We ran SCAN on MoPtNiAl3 [Amm2] (+2.4% uniaxial strain along [100]) and found that its theoretical band gap is 0.0 eV.

When ZnPb2S2Te [I4mm, no. 107] is calculated with PET-OMAD-S (machine-learned potential), the volume is 27 Å³/atom.

When Pb2ZrGeO6 [Amm2] is calculated with PBE, the theoretical band gap is 2.5 eV.

We ran PBE on CoLa5Ge3 [P63/mcm, no. 193] and found that its magnetic moment is 0.0 μB/atom.